Calculated properties

YIrGe in Pnma, no. 62 by r²SCAN => unscreened free-carrier plasma energy ħω_p 2.65 eV, smallest principal Drude plasma energy ħω_p 2.14 eV, ħω of the lowest plasmon 17.30 eV, solar energy absorption of an opaque layer 53 %, light transmittance τ_v of a 10 nm layer 30 %, width of the hyperbolic frequency range 0.00 eV
BaLaBi2S6 in P21/c, no. 14 by r²SCAN+rVV10 => bulk modulus B 53.5 GPa
Nd6IrBr10 in P-1 by r²SCAN+rVV10 => heat of formation -1.9 eV atom⁻¹
LaNi4Zn in F-43m, no. 216 by r²SCAN => ε_2^inter(3 eV) 11, ε_2^inter(5 eV) 11
K3GdAs2S8 in C2/c, no. 15 by r²SCAN+rVV10 => average Bader volume of K 21.5 Å^3, average Bader volume of Gd 16.7 Å^3, average Bader volume of As 13.9 Å^3, average Bader volume of S 32.5 Å^3
Pd6CuZn5 in Cmmm, no. 65 by r²SCAN => Pd 4d PDOS at E_F (states/eV/Pd atom) 0.11, Cu 3d PDOS at E_F (states/eV/Cu atom) 0.12, Zn 3d PDOS at E_F (states/eV/Zn atom) 0.007
BaLaCuTe2S in Cmcm, no. 63 by r²SCAN+rVV10 => m*_DOS (electrons) 0.54 m_e, effective conduction band density of states (300 K) 9.9e+18 cm⁻³, energy distance from the lowest conduction band to the next 0.49 eV, valence-band hole effective mass 0.75 m_e, density of states effective mass of holes 1.0 m_e, N_v at room temperature 2.6e+19 cm⁻³
FeCuZn in Pbcm, no. 57 by r²SCAN => occupation n_3d per Fe atom 6.8, occupied Fe 3d band center relative to the Fermi level -2.62 eV, occupation n_3d per Cu atom 9.8, occupied Cu 3d band center relative to the Fermi level -3.22 eV, occupation n_3d per Zn atom 10, occupied Zn 3d band center relative to the Fermi level -7.61 eV
PuTeCl in P21/m, no. 11 by r²SCAN+rVV10 => electron m* at 8° relative to the a axis 17 m_e, electron effective mass m_e* along the b direction 26 m_e, effective mass of electrons at an angle of 8° to the normal of the ab plane 48 m_e
K2USnSe4 in P2/m, no. 10 by r²SCAN+rVV10 => electron effective mass 7.80 m_e
Mn2Co4Zn2C in I4/mmm, no. 139 by r²SCAN => occupation n_3d per Mn atom 5.8, occupied Mn 3d band center relative to the Fermi level -2.63 eV, occupation n_3d per Co atom 7.8, occupied Co 3d band center relative to the Fermi level -2.35 eV, occupation n_3d per Zn atom 9.9, occupied Zn 3d band center relative to the Fermi level -7.44 eV
BaCaCuSi3 in Fmmm by r²SCAN => unsigned quadrupole coupling constant (QCC) of Ca 0.477 MHz, highest ν_NQR(Ca) 0.102 MHz, V_zz at the Cu nucleus 6.39 ×10²¹ V/m², EFG asymmetry (Cu) 0.16, unsigned quadrupole coupling constant (QCC) of Cu 34.0 MHz, highest ν_NQR(Cu) 17.1 MHz
Ba2BiSbO6 in R-3 by r²SCAN => r2SCAN E_g w/o SOC 2.34 eV
FrNb(AsO4)2 in C2/m, no. 12 by r²SCAN => heat of formation -1.9 eV atom⁻¹
La4GeBiSe2 in P2/m, no. 10 by r²SCAN+rVV10 => occupation n_5d per La atom 2.0, occupation n_4f per La atom 0.2, occupied La 4f band center relative to the Fermi level -1.92 eV, occupation n_4s per Ge atom 1.4, occupied Ge 4s band center relative to the Fermi level -7.59 eV, occupation n_4p per Ge atom 3.1
NbOI2Br in C2 by r²SCAN+rVV10 => volume 30 A^3/atom